Simulation summary

clean Co(0001), Co atom (in C5H5Co; bonded to 5 C, and to 3 Co of the surface) of the adsorbed product of the step Co(C5H5)(CO)* → Co(C5H5)* + CO* (earlier: CoCp(CO)2 dissociates at its bond to CO), coverage 1.19 per nm² | PBEsol ΔSCF on r²SCAN+rVV10 geometries (remark: its lab check passed, but had no case like this; the product may have lower forms; about the mean of a spin-split line; less sure for a transition metal in a compound) | core-level Co 2p3/2 binding-energy shift (relative to the substrate's own line) -0.07 eV